First-principles data

CuMg3O4 (I4/mcm) was studied in HSE06, where its calculated lowest direct bandgap equals 2.63 eV.